{"compound": "LiGaSeS", "space_group": "I212121, No. 24", "method": "r2SCAN", "hole mass (harmonic mean over directions) [m_e]": 0.580, "median energy of the optical transitions [eV]": 6.517, "energy of mixing from LiGaS2 and LiGaSe2 in the I-42d structure [meV/atom]": 5.092}
{"compound": "barium strontium arsenide BaSr8As6", "space_group": "R-3, No. 148", "method": "PBEsol", "calculated widest gap near the Fermi level [eV]": 0.515, "calculated gap between filled and empty levels [eV]": 0.515}
{"compound": "Ti-Mn-Al compound Ti3Mn8Al", "space_group": "P3m1, No. 156", "system": "substitutional hafnium on the titanium site (Hf_Ti) (next to 3 Al, 12 Mn and 1 Ti), 1-in-9 replacement", "method": "LDA", "density of states within about 0.4 eV of the Fermi level [states/eV per atom]": 1.180}
{"compound": "Cu4CoSnSiS7", "space_group": "P1, No. 1", "method": "LDA", "remark": "not the ground state; doubtful: it includes the strain energy of another functional's geometry", "energy of formation [eV per atom]": -0.46}